At the r²SCAN level, La2FeRuAl6 in P4/mmm (2:2 superlattice) shows a calculated band gap of 0.0 eV.